triclinic Hg2Zn3CdS2Se4 (space group No. 1)
functional: DFT (LDA)
remark: doubtful: it includes the strain energy of another functional's geometry
enthalpy of mixing ΔH_mix from the Cm end members HgZn2SSe2 and HgCd2SSe2: 2.355 meV atom⁻¹